First-principles data

Formula & Space group & Case & observed & Functional & Remark & Result \\
\hline
GeSiO4 & Cmmm & (100) surface, 9.2 Å film & - & PW91 & - & conduction band minimum below the vacuum level 5.5 eV \\
HfTiSi2 & Pmc2_1 & (010) facet, 15.4-Å-thick slab & - & optB88-vdW & - & electronic DOS in a window of about ±0.2 eV centered on the Fermi energy 0.615 states/eV per atom \\
PbSe & Cmcm & sheet, 3 layers & PbSe (Fm-3m): electron affinity = 4.2 eV & DFT (PBEsol) & - & conduction band minimum below the vacuum level 3.6 eV \\
karrooite (magnesium dititanate) & Cmcm & (001) facet, 10.0-Å-thick slab & - & r2SCAN meta-GGA & - & nearest-neighbor distance averaged over all atoms 1.845 angstrom; extent of the slab's atomic coordinates along the surface normal 8.936 angstrom; minimum interatomic distance 1.682 angstrom \\
SrTiO3 & Amm2 & neutral Sr vacancy, 30-atom cell & - & DFT (PBE) & - & average displacement of first-nearest-neighbor atoms away from the defect site 0.070 angstrom; largest displacement of a host atom 0.097 angstrom \\
Heusler LiPd2Ga & - & V_Pd[0], 32-atom supercell & - & DFT (PBEsol) & doubtful & electronic DOS in a window of about ±0.4 eV centered on the Fermi energy 0.365 states/eV per atom \\
Cs3P2Cl9 & P-3m1 & V_Cs[0] (site 2 of 2), 28-atom cell, μi = μi(pure element) & - & r2SCAN meta-GGA & - & E_f 4.7 eV \\
zinc-blende cadmium selenide & - & Te_Se, 1 out of 16 & - & DFT (PBEsol) & - & a 6.115 angstrom; average nearest-neighbor distance at the 4-coordinate dopant site 2.779 angstrom; relative change in volume per atom 1.248 % \\
Si2CGe & R3m & (11-20) facet, 3.5-Å-thick slab & - & revPBE & - & calculated VBM–CBM gap 0.6 eV \\
HgZnSe2 & R3m & (11-20) facet, 10.4-Å-thick slab & - & DFT-LDA & - & ionization energy 5.5 eV \\
GaAlN2 & P3m1 & - & - & DFT-LDA & - & calculated VBM–CBM gap 2.9 eV \\
TiNb2MoN4 & P-6m2 & Bi_Mo, 1 out of 4 & - & r2SCAN+rVV10 & - & electronic DOS in a window of about ±0.4 eV centered on the Fermi energy 0.508 states/eV per atom \\
Li2MgHg & P4/mmm & - & - & AM05 & - & incompressibility 32 GPa \\
CuBiOTe & P4/nmm & (100) facet, 4.0-Å-thick slab & - & DFT (PBEsol) & - & nearest-neighbor distance averaged over all atoms 2.259 angstrom; extent of the slab's atomic coordinates along the surface normal 2.424 angstrom; minimum interatomic distance 2.102 angstrom \\
L12 Fe3Pt & - & (111) facet, 10.6-Å-thick slab & - & DFT (PBEsol) & - & workfunction 5.0 eV \\
ZrTiH2 & Pmmm & V_Zr[0], 32-atom cell, μi = μi(pure element) & - & PBE+rVV10L & doubtful: it includes the strain energy of another functional's geometry & E_f 2.2 eV \\
W2CrMoO12 & Cm & sheet, 1 layer & - & r2SCAN+rVV10 & - & calculated smallest valence-to-conduction band gap at the same k-point 1.418 eV \\
Ga2AlAsSb2 & Imm2 & - & - & MACE-MPA-0 (machine-learned potential) & without LO-TO splitting & highest phonon wavenumber at q = 0 (without LO–TO splitting) 304 cm⁻¹ \\
InGaSbAs & P3m1 & (11-20) facet, 8.5-Å-thick slab & - & DFT (PBEsol) & - & ionization energy 4.9 eV \\
HfTaNbC3 & Imm2 & (010) facet, 6.7-Å-thick slab & - & DFT (PBEsol) & - & γ_surf 1.8 J/m2 \\
VBGe2 & P3m1 & (11-20) surface, 5.4 Å film & - & DFT (PBEsol) & - & nearest-neighbor distance averaged over all atoms 2.066 angstrom; extent of the slab's atomic coordinates along the surface normal 4.235 angstrom; minimum interatomic distance 1.734 angstrom \\
face-centered cubic cobalt & - & (111) facet, 6.1-Å-thick slab & Co (Fm-3m): mean surface energy = 2.282 J/m² (high temperature, near melting point) & DFT (PBEsol) & doubtful: it includes the strain energy of another functional's geometry & γ_surf 2.5 J/m2 \\
TiVMnCo & P4mm & - & - & DFT (PBE) & - & vt (polycrystal) 3.380 km s⁻¹; Debye temperature from elastic constants 485.4 K \\
K4PtNiH4 & P4/mmm & (110) facet, 8.5-Å-thick slab & - & PET-OMat-S+D3(BJ) (machine-learned potential) & - & γ_surf 0.4 J/m2 \\